DFT results

Formula; Symmetry; Case; Theory; Remark; Result
ordered Ba2Si0.5Ge0.5; R-3m, #166; (11-20) slab, 11.1 Å thick film; r²SCAN+D3(BJ)-ATM; -; surface energy σ 0.55 J/m²
PdSe2; Pa-3; W substituting for Pd, 1 in 8; N12; -; substitution energy 0.47 eV
Ba3MgAg2; P4/mmm; -; r²SCAN+SOC; -; density of states within about 0.2 eV of the Fermi energy 1.001 states/eV per atom
Hf2AgZn2; P4/mbm; -; r²SCAN+rVV10; -; density of states within about 0.2 eV of the Fermi energy 0.567 states/eV per atom
potassium lithium chromium fluoride (K2LiCrF6); Fm-3m, #225; Na-on-K substitution, 1 out of 8; DFT (PBEsol); -; "net spin magnetisation per cell 12 μ_B; highest spin magnetic moment among all atomic sites 2.779 μ_B"
intermetallic Zr2Fe3Ni; R-3m, #166; neutral antisite Fe on the Ni sublattice, 24-atom supercell; r2SCAN meta-GGA; not the ground state; "density of states within about 0.4 eV of the Fermi energy 0.861 states/eV per atom; spin polarization around the Fermi energy -33.91 %; net spin magnetisation per cell 20.08 μ_B; highest spin magnetic moment among all atomic sites 2.227 μ_B"
Ga3AlP2As2; Fmm2; neutral As vacancy, 32-atom cell, from the pure elements; PET-OMat-S (machine-learned potential); -; energy of formation 3.09 eV
iron aluminum silicide (FeAl3Si2); I4cm, #108; -; r2SCAN meta-GGA; -; density of states within about 0.4 eV of the Fermi energy 0.224 states/eV per atom